Simulation summary

When the reaction Mo(PhEt)2* + O* → Mo(PhEt)* + cyclo[C(CH2CH3)(O)CHCHCHCHCH]* on Mo(110) (PhEt: ethylbenzene) is calculated with optB88-vdW//rev-vdW-DF2 (remark: this method puts whole depositions too far uphill), the reaction energy (each species adsorbed separately) is -1.36 eV. When the step in which adsorbed CHCHC and adsorbed O react to give adsorbed CCHC and adsorbed OH on Ru(0001) is calculated with rev-vdW-DF2 (remark: not checked against measurements), the reaction energy (each species adsorbed separately) is 0.82 eV.